| Compound | Space group | Functional | Result |
|---|---|---|---|
| erbium nickel phosphide ErNiP | #194 | r2SCAN | plasma frequency 3.7 eV; rms Fermi velocity √⟨v_F²⟩ 0.44 ×10⁶ m/s; DOS at E_F summed over both spin channels 0.44 per eV per atom; electron–phonon mass-enhancement parameter λ 0.33; electron-phonon coupling parameter for transport 0.35; median phonon energy weighted by α_tr²F(ω)/ω 18 meV |
| ordered Hf₀.₅Zr₀.₅C | #123 | r2SCAN | plasma frequency 3.3 eV; rms Fermi velocity √⟨v_F²⟩ 0.67 ×10⁶ m/s; DOS at E_F summed over both spin channels 0.12 per eV per atom; electron–phonon mass-enhancement parameter λ 0.19; electron-phonon coupling parameter for transport 0.21; median phonon energy weighted by α_tr²F(ω)/ω 56 meV |
| Dy-Ni-Al compound Dy₃Ni₆Al₂ | #229 | r2SCAN | plasma frequency 2.2 eV; rms Fermi velocity √⟨v_F²⟩ 0.23 ×10⁶ m/s; ω_log 17 meV; Allen–Dynes root-mean-square phonon frequency ω_2 21 meV; Eliashberg function moment 2∫ω α²F(ω) dω 140 meV²; energy below which phonons contribute 50% of the EPC constant λ 18 meV |
| calcium palladium phosphide Ca₄Pd₅P₅ | #63 | PBEsol | plasma frequency 3.1 eV; rms Fermi velocity √⟨v_F²⟩ 0.44 ×10⁶ m/s; DOS at E_F summed over both spin channels 0.33 per eV per atom; electron–phonon mass-enhancement parameter λ 0.39; electron-phonon coupling parameter for transport 0.39; median phonon energy weighted by α_tr²F(ω)/ω 17 meV |